Simulation summary

formula; symmetry; method; refr. index; birefringence; lab value
Ca₂TlSbTe₄; No. 65; r²SCAN, of the electrons alone; 4.134; 0.292; -
CuZnP; F-43m; r²SCAN, of the electrons alone, at long wavelengths; 4.379; 0.000; -
Ba3Ti3O6(BO3)2; P-62m; r²SCAN, of the electrons alone, at long wavelengths; 2.142; 0.176; -
MgNaPO₄; No. 4; r²SCAN, of the electrons alone, at long wavelengths; 1.512; 0.006; -
AgInGeSe4; I-4; r²SCAN, of the electrons alone, at long wavelengths; 2.636; 0.031; -
tetragonal WMgSr₂O₆; -; r²SCAN, of the electrons alone, at long wavelengths; 2.012; 0.011; -
TlNa₃F₆; No. 163; r²SCAN, of the electrons alone, at long wavelengths; 1.420; 0.013; -
ScSr₂AsO₆; No. 148; PBEsol, of the electrons alone, at long wavelengths; 2.103; 0.004; -
Ga₂GeO₅; No. 12; r²SCAN, of the electrons alone, at long wavelengths; 1.841; 0.135; -
Sr₃As₁₁P₃; No. 4; r²SCAN, of the electrons alone, at long wavelengths; 3.159; 0.274; -
CuLuSe₂; No. 156; r²SCAN, of the electrons alone; 2.925; 0.110; -
SnCuNd₃S₇; No. 173; r²SCAN, of the electrons alone, at long wavelengths; 2.651; 0.055; -
LaP₃O₉; No. 15; r²SCAN, of the electrons alone, at long wavelengths; 1.629; 0.054; LaP3O9 (amorphous): refractive index 1.6 (at 546.06 nm, melt-quenched glass)
BiB₃O₆; No. 146; r²SCAN, of the electrons alone, at long wavelengths; 1.791; 0.169; BiB3O6 (C2): refractive index 1.757 (single crystal, at 1064 nm, least principal value, 298 K)
Sr2Ti3O8; C2/m; r²SCAN, of the electrons alone, at long wavelengths; 2.086; 0.299; -
BaOHF; No. 31; r²SCAN, of the electrons alone, at long wavelengths; 1.547; 0.037; -